{"compound": "SnCrTe3", "system": "sheet, on the lattice of GeCrTe3", "method": "PW91", "net moment [μB per atom]": 0.6}